Simulation summary

Calculations on BaSrGaVO6 in F-43m with PBEsol+U (remark: doubtful: it includes the strain energy of another functional's geometry) yield a mixing energy relative to Ba₂GaVO₆ and Sr₂GaVO₆ in the Fm3̄m structure of 8.361 meV/atom.